Simulation summary

1. Hf3Zr2S5Se5 [Cm], sheet, 2 layers: rev-vdW-DF2 computed smallest valence-to-conduction band gap at the same k-point 0.579 eV